Q: What does transition-state theory on HSE06-D3(BJ)//r²SCAN+rVV10 give for the reaction O-H* + Ru(chd)(CO)3 → O-Ru(CO)3(chd·H)* (Ru(chd)(CO)3 = tricarbonyl(1,3-cyclohexadiene)ruthenium) at a full inhibitor layer of trimethoxy(propyl)silane (bound by Si(nPr)(OMe)3 + H* → SiC5H13O2* + CH4O; 2.8 per nm²), less one molecule per cell, on a-SiO2 with a surface OH coverage of 4.1 per nm² (1.45 nm² cell, gas at 10 Pa) (remark: not checked against measurements; one patch of a glass that a learned potential made; the slab has a lower form; with estimated vibrations)?
A: The log k (base 10, k in s⁻¹) for the surface reaction from the adsorbed state at 250 °C is -4.3.